Calculated properties

When Ir(cod)Cp adsorbed on Ir(211) (cod: 1,5-cyclooctadiene) is calculated with detailed balance with unit sticking on r²SCAN+rVV10//rev-vdW-DF2 (remark: the same calculation in rev-vdW-DF2 missed its lab check on binding energies; an adsorbate's ring lies on the surface, and has nearly left its metal), the log10 k_des (s⁻¹) at 200 °C is -29.4, the log10 k_des (s⁻¹) at 300 °C is -20.9 and the log10 k_des (s⁻¹) at 400 °C is -15.0. When CHCNH2* on Co/Si-terminated CoSi2(110) is calculated with detailed balance with unit sticking on optB88-vdW//rev-vdW-DF2 (remark: the same calculation in rev-vdW-DF2 missed its lab check on binding energies), the log10 k_des (s⁻¹) at 200 °C is -11.0, the log10 k_des (s⁻¹) at 300 °C is -5.9 and the log10 k_des (s⁻¹) at 400 °C is -2.3. When chd adsorbed on Al/Ru-terminated RuAl(110) (chd: 1,3-cyclohexadiene) is calculated with detailed balance with unit sticking on r²SCAN+rVV10//rev-vdW-DF2 (remark: the same calculation in rev-vdW-DF2 missed its lab check on binding energies; the slab's lower magnetic state isn't used), the log10 k_des (s⁻¹) at 200 °C is -6.4, the log10 k_des (s⁻¹) at 300 °C is -2.2 and the log10 k_des (s⁻¹) at 400 °C is 0.7. We ran detailed balance with unit sticking on RPBE//rev-vdW-DF2 on the SiBr2 adsorbate on a Mo/Si-terminated (110) slab of tetragonal MoSi2 (remark: the same calculation in rev-vdW-DF2 missed its lab check on binding energies; some starts fell apart, so it may be short-lived) and found that its log10 k_des (s⁻¹) at 200 °C is -2.9, its log10 k_des (s⁻¹) at 300 °C is 0.6 and its log10 k_des (s⁻¹) at 400 °C is 3.0. When Pt(111) with adsorbed POF3 is calculated with detailed balance with unit sticking on rev-vdW-DF2 (remark: this method missed its lab check on binding energies), the log10 k_des (s⁻¹) at 200 °C is 12.8, the log10 k_des (s⁻¹) at 300 °C is 13.1 and the log10 k_des (s⁻¹) at 400 °C is 13.3. When AlH2(iPr-amd) adsorbed on Co(0001) (iPr-amd: N,N'-diisopropylacetamidinate) is calculated with detailed balance with unit sticking on rev-vdW-DF2 (remark: this method missed its lab check on binding energies), the log10 k_des (s⁻¹) at 200 °C is -2.9 and the log10 k_des (s⁻¹) at 300 °C is 1.0. When AlCl3 on the Al/Cu-terminated (101) facet of the θ phase of CuAl2 is calculated with detailed balance with unit sticking on r²SCAN+rVV10//rev-vdW-DF2 (remark: the same calculation in rev-vdW-DF2 missed its lab check on binding energies), the log10 k_des (s⁻¹) at 200 °C is -2.2, the log10 k_des (s⁻¹) at 300 °C is 0.9 and the log10 k_des (s⁻¹) at 400 °C is 3.1. We ran detailed balance with unit sticking on rev-vdW-DF2 on Hacac adsorbed on Ni/Si-terminated NiSi(010) (axes b < a < c) (Hacac: acetylacetone (enol)) (remark: this method missed its lab check on binding energies) and found that its log10 k_des (s⁻¹) at 200 °C is -3.8, its log10 k_des (s⁻¹) at 300 °C is 0.3 and its log10 k_des (s⁻¹) at 400 °C is 3.2. When Al(acac)(CH3)2 adsorbed on Mo(111) (acac: acetylacetonate) is calculated with detailed balance with unit sticking on r²SCAN+rVV10//rev-vdW-DF2 (remark: the same calculation in rev-vdW-DF2 missed its lab check on binding energies), the log10 k_des (s⁻¹) at 200 °C is -22.6, the log10 k_des (s⁻¹) at 300 °C is -15.1 and the log10 k_des (s⁻¹) at 400 °C is -9.9. When HCHO on the (001) face of Al/Cu-terminated η2-CuAl in the b < c < a setting is calculated with detailed balance with unit sticking on optB88-vdW//rev-vdW-DF2 (remark: the same calculation in rev-vdW-DF2 missed its lab check on binding energies), the log10 k_des (s⁻¹) at 200 °C is -6.9, the log10 k_des (s⁻¹) at 300 °C is -2.7 and the log10 k_des (s⁻¹) at 400 °C is 0.1. We ran detailed balance with unit sticking on rev-vdW-DF2 on CH3CCH* on Si/Ti-terminated Ti5Si3(0001) (remark: this method missed its lab check on binding energies; the program warned about an electronic state) and found that its log10 k_des (s⁻¹) at 200 °C is -27.3, its log10 k_des (s⁻¹) at 300 °C is -19.4 and its log10 k_des (s⁻¹) at 400 °C is -13.8.